DFT results

compound  theory  mean phonon frequency (Ti) [cm-1]  mean phonon frequency (Ni) [cm-1]  mean phonon frequency (B) [cm-1]
τ-boride Ti3Ni20B6  DFT-r2SCAN  217  221  507